Calculated properties

At the r2SCAN+rVV10 on r2SCAN geometries level, an extra Ru atom in amorphous Al3O3N (charge +3, Fermi level at mid-gap, mean over cells' lowest sites) (remark: not checked against measurements; a learned potential made the glass) shows an insertion energy relative to bulk Ru of 4.90 eV and a solution energy relative to a free ruthenium atom of -1.77 eV.
According to r2SCAN+rVV10, yttrium-doped zinc blende AlN, 8.33 at.% on the cation sublattice (cell and ions relaxed to zero stress, single Al44Y4N48 SQS cell) (remark: not checked against measurements) has a lattice constant a of 4.438 Å.
According to ωB97M-V//r2SCAN+rVV10, the reaction Sn* + 4 F* + SiH4(g) → Sn vacancy + SnHF3(g) + SiH3F(g) at a top Sn atom (originally bonded to 5 O and 1 F) on fluorinated rutile SnO2(110) surface with F coverage of 9.3 nm⁻² (cell area 1.29 nm²) (remark: r2SCAN+rVV10 missed its lab check on which materials etch; sensitive to the slab's thickness) has an overall energy of reaction per atom etched of 4.88 eV.
At the transition-state theory with Eckart tunneling on PBE0-D3(BJ)//ωB97X-D3(BJ) level, the gas-phase abstraction Ir(EtCp)(cod) + H → Ir(cyclo[C(CHCH3)CHCHCHCH])(cod) + H2 (cod: 1,5-cyclooctadiene) (remark: not checked against measurements) shows a base-10 logarithm of the limiting high-pressure rate constant k∞ in cm³ molecule⁻¹ s⁻¹ at 100 °C of -11.3, a base-10 logarithm of the limiting high-pressure rate constant k∞ in cm³ molecule⁻¹ s⁻¹ at 200 °C of -11.2, a base-10 logarithm of the limiting high-pressure rate constant k∞ in cm³ molecule⁻¹ s⁻¹ at 300 °C of -11.1 and a base-10 logarithm of the limiting high-pressure rate constant k∞ in cm³ molecule⁻¹ s⁻¹ at 400 °C of -11.0.
According to r2SCAN, an O atom (bonded to 3 In and 1 Zn; 3.20 Å from the defect) at interstitial H (charge -1; as a hydroxyl; nearest metals Zn at 2.6 Å, In at 2.6 Å, Zn at 3.0 Å, In at 3.0 Å and In at 3.2 Å) in amorphous In-Ga-Zn-O (In:Ga:Zn = 5:1:3) (remark: not checked against measurements; a learned potential made the glass; it may ionize in a larger cell; metals trap two of the electrons, and in HSE06 such forms are almost never as stable as charge +1; includes a lasting rearrangement of the glass; without the cell's charged background, about 0.2 eV higher per unit of positive charge; with the core hole its sign may differ) has an initial-state ΔBE(O 1s) vs. the O mean in the defect-free film of -0.14 eV and an O 1s BE shift (initial state only, same atom, defective minus pristine) of -0.02 eV.
At the r2SCAN + Landauer transport level, the CsCl-type NiAl(110) / about 10 Å of melt-quenched Ta3SiN2 / CsCl-type NiAl(110) junction (the lowest in energy of 3 small samples, listed from the bottom up, close-packed rows parallel) (remark: this method missed its lab check on sharp joins of pure metals; a learned potential made the glass) shows a RA product of 3.22 fΩ m², a mean electron reflectivity of 76.9 % and a Landauer conductance per unit area of 0.2386 ×10¹⁵ S/m².
According to r2SCAN+rVV10, the reaction C2H2(g) → C2H2* (addition to dangling bonds; one C atom bonds to each site) at the two atoms of one dimer (bare Ge and bare Ge) on H/Ge(001)-(2×1), H-covered everywhere but the reaction site (surface supercell of 2.56 nm²) has a TS bond distance C-Ge, shorter of the two bonds formed in the reaction of 2.13 Å, a TS bond distance C-Ge, longer of the two bonds formed in the reaction of 3.03 Å and a lower limit of the transition-state imaginary frequency of 195 1/cm.
At the r2SCAN-D4//ωB97X-D3(BJ) level, the gas-phase electron-impact ion-pair formation e⁻ + (InCl3)2 → InCl3⁺ + InCl3⁻ + e⁻ (remark: not checked against measurements) shows a thermodynamic threshold energy at 0 K of 9.56 eV.
According to HSE06-D3(BJ)//r2SCAN+rVV10 with a CCSD(T) cluster correction, the etch step (*O)3Si(CH3) + HF(g) + HF(g) → (*O)3SiF + CH4(g) + HF(g) (HF replacing CH3, with a second HF as the proton's relay) on amorphous SiO2 with 4.1 Si-CH3 per nm² (at the Si that starts bonded to O at 1.61, O at 1.64, O at 1.66 and C at 1.84 Å, whose 1.84 Å bond breaks, 1.45 nm² cell) (remark: not checked against measurements; may include the release of crowding strain; one patch of a glass that a learned potential made; one site of one small amorphous model) has a ΔE_rxn with reactants and products at infinite separation of -1.67 eV, an energy of the adsorbed products relative to the separated reactants of -2.16 eV and an energy cost of releasing both volatile products from the surface into the gas phase of 0.49 eV.
At the PBEsol level, wurtzite GaN with Sc on 33.3% of the cation sites ((0001) film at -3% biaxial strain, one quasi-random Ga32Sc16N48 cell) (remark: not checked against measurements) shows a stiffened longitudinal acoustic velocity along c of 7.56 km s⁻¹.
At the RPBE on rescaled r2SCAN geometries level, a free-standing 1.73 nm diameter [111] nanowire of Ta (Im-3m) (37 atoms per repeat) (remark: not checked against measurements) shows an energy ΔE above the bulk crystalline phase (T = 0 K) of 0.621 eV/atom and an excess energy per unit nominal surface area at 0 K of 2.33 J m-2.
According to ωB97M-V//ωB97X-D3(BJ), the dissociation of SnCl2Br2 into SnCl2Br and Br in the gas phase (remark: not checked against measurements) has a bond dissociation energy D_0 of 2.93 eV.
At the r2SCAN-D4//ωB97X-D3(BJ) level, electron ionization of gaseous CF3CH2CF3 with neutral loss of CF3CH2 to leave CF3⁺ and 2 free electrons (parent molecule: 1,1,1,3,3,3-hexafluoropropane) shows a thermodynamic threshold energy at 0 K of 12.93 eV.
According to optB88-vdW//rev-vdW-DF2, the step in which adsorbed Al(CH3)3 and adsorbed TaCl5 react to give adsorbed Al(CH3)3Cl and adsorbed TaCl4 on Al-terminated Al3Ta(110) (remark: the same calculation in rev-vdW-DF2 missed its lab check; further bonds break past the saddle) has a ΔE‡ from the separately adsorbed reactants of 0.51 eV.
At the PBEsol level, the band of the rock of CH3 bonded to Si (the highest in wavenumber of 3 such; 3 modes per cell) at the reacting site after the step N-H* + SiMe3Cl → N-SiMe3* + HCl on β-Si3N4(0001) (NH2: 6.0 nm⁻², NH: 6.0 nm⁻²) (simulation cell of 1.5 nm²) (remark: not checked against measurements; the product may have lower forms; rough, from few k-points) shows an in-plane infrared intensity Ix + Iy per cell of 410 km/mol.
According to ωB97M(2) with measured sublimation enthalpies, the reaction 2/3 Al(CH3)3(g) + MoO2Br2(g) → Mo(s) + 2/3 AlBr3(g) + 2 CO(g) + 3 H2(g) (remark: the same calculation in ωB97M-V missed its lab check) has a ΔrH(298 K) of 1.10 eV.
At the a collision-limit estimate on ωB97M(2)//PBE0-D3(BJ) level, the gas-phase reaction Ag(hfac)(SMe2) → Ag(hfac) + Me2S (hfac: hexafluoroacetylacetonato) (remark: not checked against measurements) shows a maximum possible log10 k∞ at 200 °C, k∞ in s⁻¹ of 5.0, a maximum possible log10 k∞ at 300 °C, k∞ in s⁻¹ of 7.3 and a maximum possible log10 k∞ at 400 °C, k∞ in s⁻¹ of 9.0.
At the optB88-vdW//r2SCAN+rVV10 level, the reaction [C4H8O3P]H* + RuO4 → [C4H8O3P]ORuO2(OH)* at a full inhibitor layer of butylphosphonic acid (bound by BuPO3H2 → PC4H10O3* + ½ H2; 5.7 per nm²) on Ru (0001), bare (supercell area of 1.57 nm²) (remark: not checked against measurements; the adsorbed precursor is ionized, so this holds only at about one per cell; the reference layer relaxed to a lower form) shows a reaction barrier from the adsorbed state of 1.44 eV.
At the r2SCAN level, antipolar orthorhombic (Pbca) Hf0.5Zr0.5O2 doped with 6.25 cat.% Gd, charge-compensated by oxygen vacancies on 1.56% of the O sites (-3% biaxial strain relative to the polar phase's (001) plane, lowest-energy orientation for this phase, one Hf15Zr15Gd2O63 SQS cell) (remark: not checked against measurements) shows a ΔE vs. polar Pca21 film of -79.0 meV per formula unit.
According to transition-state theory on optB88-vdW//r2SCAN+rVV10, the reaction HCOOH → O2CH* + H* (by O-H scission) on OH-terminated amorphous Al2O3 (7.2 OH nm⁻²) (lateral cell area 1.11 nm², under 10 Pa of gas) (remark: r2SCAN+rVV10 missed its lab check on sticking probabilities; includes a surface proton's move; one patch of a glass that a learned potential made; the product can fall back, so it assumes a further step that takes 1 s; the slab has a lower form; with estimated vibrations) has a log10(r_net / s⁻¹) per site at 150 °C, competing reactions neglected of 1.5, a log10(r_net / s⁻¹) per site at 250 °C, competing reactions neglected of -0.5, a log10(r_net / s⁻¹) per site at 350 °C, competing reactions neglected of -2.6 and a log10(r_net / s⁻¹) per site at 450 °C, competing reactions neglected of -4.1.
At the r2SCAN on r2SCAN+rVV10 geometries level, wurtzite Al0.667Ga0.333N, 180° domain wall, (21-30) wall plane (IDB* structure, kink-kink separation 2.5 cells, kink-mediated wall motion using the existing kinks, one random occupation of 216 sites) (remark: not checked against measurements) shows a domain-wall energy of 324 mJ/m².
At the one-shot HSE06 on r2SCAN+rVV10 orbitals and geometries level, a free-standing (210) film of 12 cation layers cut from antipolar orthorhombic (Pbca) Hf0.5Zr0.5O2 (indexed on a 10.0 × 5.2 × 5.1 Å cell, Hf and Zr in alternate planes, bare) (remark: not checked against measurements; the k-mesh can miss a band edge) shows an IP (surface with the higher vacuum level) of 6.63 eV, an E_vac − E_VBM at the surface with the lower E_vac of 6.45 eV, an electron affinity referenced to the higher of the slab's two vacuum levels of 1.52 eV, an electron affinity χ at the face with the lower vacuum level of 1.34 eV and a computed band gap Eg (counting any surface states) of 5.11 eV.
At the detailed balance with unit sticking on rev-vdW-DF2 level, TiI4(ads) on Si-terminated TiSi2(111), C54 phase (remark: this method missed its lab check on binding energies; some starts fell apart, so it may be short-lived) shows a log10 k_des (s⁻¹) at 200 °C of 2.2, a log10 k_des (s⁻¹) at 300 °C of 4.8 and a log10 k_des (s⁻¹) at 400 °C of 6.5.
At the ωB97X-D3(BJ) level, gaseous TiF2Cl2⁺ (doublet, cation of: dichlorodifluorotitanium) shows a Ti–F distance (center to ligand) of 1.697 Å, a Ti–Cl distance (center to ligand) of 2.238 Å, a bond angle ∠(Cl–Ti–Cl) of 73 °, a Cl-Ti-F bond angle of 116 ° and a bond angle ∠(F–Ti–F) of 114 °.